First-principles data

[r²SCAN] In₂SeS₂ in I4₁md: NLO coefficient d_powder = 3.98 pm/V, max. d_SHG (all polarizations parallel) = 9.77 pm/V, Miller's delta = 0.073 pm/V
[r²SCAN] Al2TiO5 in Cmc21: NLO coefficient d_powder = 2.18 pm/V, max. d_SHG (all polarizations parallel) = 3.71 pm/V, Miller's delta = 0.094 pm/V
[r²SCAN] Ta₂SnSrO₇ in I4̄m2: NLO coefficient d_powder = 2.32 pm/V, max. d_SHG (all polarizations parallel) = 3.17 pm/V, Miller's delta = 0.035 pm/V
[r²SCAN] VHgAgO₄ in C2: NLO coefficient d_powder = 6.80 pm/V, max. d_SHG (all polarizations parallel) = 10.6 pm/V, Miller's delta = 0.103 pm/V
[r²SCAN] VCu₃Te₃Se in R3m: NLO coefficient d_powder = 21.1 pm/V, max. d_SHG (all polarizations parallel) = 30.7 pm/V, Miller's delta = 0.033 pm/V
[r²SCAN] Bi3GaO6 in Cmc21: NLO coefficient d_powder = 5.35 pm/V, max. d_SHG (all polarizations parallel) = 6.35 pm/V, Miller's delta = 0.054 pm/V
[r²SCAN] Ga₂ZnSeS₃ in P1: NLO coefficient d_powder = 16.9 pm/V, max. d_SHG (all polarizations parallel) = 24.9 pm/V, Miller's delta = 0.153 pm/V
[r²SCAN] LiSiBO₄ in I4̄: NLO coefficient d_powder = 0.38 pm/V, max. d_SHG (all polarizations parallel) = 0.52 pm/V, Miller's delta = 0.091 pm/V